DFT results

| crystal | space group | case | theory | result |
|---|---|---|---|---|
| Cs2Se3Zr | No. 63 | evaluated at temperature T = 300 K | r2SCAN+rVV10 | median group velocity of heat-carrying phonons along the direction of highest thermal conductivity 1.8 km s⁻¹; τ_median of heat carriers along the axis of largest κ 1.3 ps |
| Li2CoSiO4 | Pna21 | - | r2SCAN+U and HSE06 | C11 178 GPa; C12 76.4 GPa; C13 60.7 GPa; C22 144 GPa; C23 59.2 GPa; C33 162 GPa |
| ordered Mg0.5Zn0.5Se | No. 31 | - | r2SCAN+rVV10 and r2SCAN | C11 89.1 GPa; C12 46.2 GPa; C13 37.2 GPa; C22 90.7 GPa; C23 40.5 GPa; C33 97.9 GPa |
| RbEu3F10 | Fm-3m | - | DFT-r2SCAN | rms atomic displacement of rubidium per Cartesian direction at 298 K 0.133 Å; rms atomic displacement of europium per Cartesian direction at 298 K 0.076 Å; rms atomic displacement of fluorine per Cartesian direction at 298 K 0.118 Å |
| CdMgSe4Zn2 | No. 121 | - | r2SCAN and r2SCAN+rVV10 | electronic dielectric constant 5.77; ionic dielectric constant 2.98; refractive index n 2.40; double refraction 0.005; below-bandgap Fresnel reflectance 0.170; electronic polarizability 29.0 Å³ per formula unit |
| Br4OW | No. 79 | evaluated at temperature T = 300 K | r2SCAN+rVV10 | intragranular κ_lat along the a axis (grain size 100 nm) 0.63 W m⁻¹ K⁻¹; κL ∥ b (within one 100 nm grain) 0.63 W m⁻¹ K⁻¹; phonon thermal conductivity in the c direction inside one 100 nm grain 5.0 W m⁻¹ K⁻¹ |
| F6MgSrZn | No. 163 | - | DFT-r2SCAN | Sr-projected mean phonon frequency 136 cm^-1; Mg-projected mean phonon frequency 355 cm^-1; Zn-projected mean phonon frequency 195 cm^-1; F-projected mean phonon frequency 278 cm^-1 |
| MgN6Si2Sr4 | No. 70 | evaluated at temperature T = 300 K | DFT-r2SCAN | force from third-order IFCs as % of that from second-order IFCs at classical thermal displacements 14; percentage share of four-phonon interactions in the scattering of heat-conducting phonons 11; off-diagonal contribution to lattice thermal conductivity in percent 9 |